Computed values

clean β-Si3N4(0001) slab, C atom (bonded to 3 H and Si; one of 3 alike) of intact adsorbed SiHMe3, 0.67 nm⁻² coverage by PBEsol ΔSCF on r²SCAN+rVV10 geometries (remark: its lab check passed, but had no case like this; the surface is metastable, as it has a lower form; at best metastable, as a reacted form is lower) -> core-level C 1s binding energy (from the vacuum level of the adsorbate-free surface, calibrated to one measured line) 290.11 eV